Computed values

Within r2SCAN+rVV10, monoclinic SnNbI6 (space group No. 12) is found to have a hole effective mass along [010] of 7.9 mₑ, a [10−1] hole mass of 9.4 mₑ and a hole effective mass m_h* at 4° to the [101] axis of 15 mₑ.
Within r2SCAN+rVV10, KLiMgCl4 (space group P21/m) is found to have a ΔE_hull of 99 meV atom⁻¹, an E_coh of 3.52 eV atom⁻¹ and a density of 2.05 g cm⁻³.
Na4Ag2BiAs (space group Amm2) was studied in r2SCAN shifted to the HSE06 gap, where its calculated absorption onset energy minus bandgap equals 0.37 eV, its direct-transition absorption onset at α = 10 × 10⁴ cm⁻¹ equals 1.56 eV, its coefficient of direct absorption for 589 nm light equals 33 per μm and its ideal solar conversion efficiency of a 0.5 micron thick PV cell without phonon-assisted absorption equals 25.2 %.
Within r2SCAN, rhombohedral ZrZnPN (space group No. 166) is found to have a V/N of 15.1 Å³ per atom.
Within r2SCAN, cubic Ba3Pd6Al2 (space group No. 229) is found to have an abs(C_Q) for Pd of 195 MHz, a highest ν_NQR(Pd) of 57.7 MHz, a V_zz(Al) of 4.01 ×10²¹ V/m², a η of the EFG at Al of 0.00, an abs(C_Q) for Al of 14.2 MHz and a highest ν_NQR(Al) of 4.26 MHz.
hexagonal MnPtGa (space group No. 189) was studied in r2SCAN, where its density of states at the Fermi level equals 0.38 per eV per atom.
Within r2SCAN, tetragonal Ti2CoB2 (space group No. 127) is found to have a lightness (L*) of 76, a color coordinate a* of 0.00, a b* (CIELAB color) of -2 and a CIE 1976 a,b chroma of 2.
orthorhombic AuGaTe2 (space group No. 72) was studied in r2SCAN+rVV10, where its real part of the dielectric function at 633 nm equals 15 and its imaginary dielectric function ε_2(633 nm) equals 5.3.
orthorhombic Ba5Mg2Zn (space group No. 55) was studied in r2SCAN, where its worst-axis ρ_0λ equals 65.1 ×10⁻¹⁶ Ω m².
tetragonal ScZrAu2 (space group No. 123) was studied in r2SCAN, where its abs(C_Q) for Zr equals 5.35 MHz and its highest ν_NQR(Zr) equals 1.61 MHz.
Within r2SCAN, tetragonal Ba5Gd8Zn4O21 (space group No. 87) is found to have a m_h* (ab plane) of 3.0 mₑ and a c-axis hole mass m_h,c of 0.60 mₑ.
orthorhombic Rb4Zn2SnGe (space group No. 38) was studied in HSE06, where its calculated VBM–CBM gap equals 0.76 eV.